At the r²SCAN level, the SiO2/4H-SiC(11-20) interface with one nearby C atom replaced by Si (4H-SiC region, 6.8 Å from interface no. 1, 4 Si in the site's first coordination shell) (remark: one site in one model; the same calculation in HSE06 missed its lab check) shows a thermodynamic charge-state transition energy (+1/0) measured from the valence band top of 4H-SiC of 0.04 eV.